Simulation summary

Q: What does DFT-HSE06 give for near-interface Mg_Ga plus H in an a-Al$_2$O$_3$/a-InGaZnO$_4$ stack (2.3 Å into the a-InGaZnO$_4$ from interface 1) (remark: one site in one model; includes a wider rearrangement of the stack; not checked against measurements)?
A: The binding energy (positive if bound) relative to interstitial H 4.7 Å into the amorphous InGaZnO4 (Fermi level at the VBM of amorphous InGaZnO4) is -0.10 eV, the binding energy (positive if bound) relative to interstitial H 4.7 Å into the amorphous InGaZnO4 (Fermi level at mid-gap of amorphous InGaZnO4) is -0.05 eV and the binding energy (positive if bound) relative to interstitial H 4.7 Å into the amorphous InGaZnO4 (Fermi level at the CBM of amorphous InGaZnO4) is 0.54 eV.